{"formula": "wurtzite GaN with 33.3% Lu on the cation sublattice", "case": "(0001) film, 0% biaxial strain, one Ga32Lu16N48 SQS", "xc": "r2SCAN", "remark": "the same calculation in HSE06 missed its lab check", "computed band gap (counting any defect levels) [eV]": 2.42}
{"formula": "polar orthorhombic (Pca21) ZrO2 with Si on 6.25% of the cation sites", "case": "clamped to the polar phase's (001) plane at -1% biaxial strain, in its own lowest orientation, one quasi-random Zr30Si2O64 cell", "xc": "HSE06 on r2SCAN+rVV10 geometries", "remark": "not checked against measurements", "computed band gap (counting any defect levels) [eV]": 5.36}
{"formula": "180° polarization domain wall on the (010) plane of orthorhombic Hf0.5Zr0.5O2 (space group No. 29, Pca2_1)", "case": "with the tetragonal pattern reversed and the polar layers in register, which is locally Pbca, cations ordered in planes that alternate along c, at +1% biaxial strain across the polar axis", "xc": "HSE06 on r2SCAN+rVV10 geometries", "remark": "not checked against measurements", "computed band gap (of a single domain, on the supercell's k-mesh) [eV]": 5.61, "computed band gap (with the walls, on the supercell's k-mesh) [eV]": 5.54, "ΔE_VBM relative to a single domain [eV]": 0.00, "CBM shift with respect to the single domain [eV]": -0.07}
{"formula": "(111) superlattice composed of the perovskites SrTiO3 and LaAlO3", "case": "stacking: 3/1 cation planes, applied stress: none, space group: P1", "xc": "LDA", "remark": "not checked against measurements", "computed band gap [eV]": 2.46}
{"formula": "(11-20)-oriented 180° domain wall in AlP with the wurtzite structure", "case": "armchair inversion domain boundary, +3% biaxial strain perpendicular to the c axis", "xc": "r2SCAN+rVV10", "remark": "not checked against measurements; small changes of the gap are unreliable", "computed band gap (of a single domain, on the supercell's k-mesh) [eV]": 2.21, "computed band gap (with the walls, on the supercell's k-mesh) [eV]": 2.12, "ΔE_VBM relative to a single domain [eV]": 0.07, "CBM shift with respect to the single domain [eV]": -0.02}
{"formula": "P42/nmc-phase HfO2 whose cation sites are 3.12% La and whose anion sites are 1.56% F", "case": "stress-free, Hf31LaO63F SQS supercell, one configuration", "xc": "r2SCAN+rVV10", "remark": "not checked against measurements", "computed band gap (counting any defect levels) [eV]": 5.02}
{"formula": "monoclinic (P21/c) Hf0.5Zr0.5O2 with Sr on 3.12% of the cation sites and compensating vacancies on 1.56% of the O sites", "case": "clamped to the polar phase's (001) plane at -1% biaxial strain, in its own lowest orientation, one quasi-random Zr16Hf15SrO63 cell", "xc": "PBEsol", "remark": "not checked against measurements", "computed band gap (counting any defect levels) [eV]": 3.79}
{"formula": "tetragonal (P42/nmc) phase of ZrO2 doped with Sr on 6.25% of cation sites, with 3.12% of the O sites vacant for charge compensation", "case": "Zr30Sr2O62 SQS supercell, one configuration, matched to the polar phase's (001) plane at 0% biaxial strain, own lowest-energy orientation", "xc": "LDA", "remark": "not checked against measurements", "computed band gap (counting any defect levels) [eV]": 4.03}
{"formula": "tetragonal (P42/nmc) ZrO2 co-doped with 6.25 at.% Y and 6.25 at.% Nb (cation basis)", "case": "Zr28Y2Nb2O64 SQS supercell, one configuration, matched to the polar phase's (001) plane at 0% biaxial strain, own lowest-energy orientation", "xc": "LDA", "remark": "not checked against measurements", "computed band gap (counting any defect levels) [eV]": 3.30}
{"formula": "Al-doped orthorhombic Pbcn HfO2 with 6.25% of cation sites doped and charge-compensating O vacancies on 1.56% of O sites", "case": "Hf30Al2O63 SQS supercell, one configuration, matched to the polar phase's (001) plane at -3% biaxial strain, own lowest-energy orientation", "xc": "PBEsol", "remark": "not checked against measurements", "computed band gap (counting any defect levels) [eV]": 3.99}
{"formula": "P21/c monoclinic ZrO2 with 12.5% Y and 6.25% Si cation-site substitution and 3.12% compensating O-site vacancies", "case": "stress-free, Zr26Y4Si2O62 SQS supercell, one configuration", "xc": "LDA", "remark": "not checked against measurements; the monoclinic phase is strongly distorted", "computed band gap (counting any defect levels) [eV]": 3.80}
{"formula": "anatase TiO2 co-doped with 1 Sc substituting for Ti and 1 interstitial H per 16 formula units", "case": "most stable of the arrangements considered, mechanically free, symmetry Pm", "xc": "PBEsol", "remark": "not checked against measurements", "computed band gap [eV]": 2.20}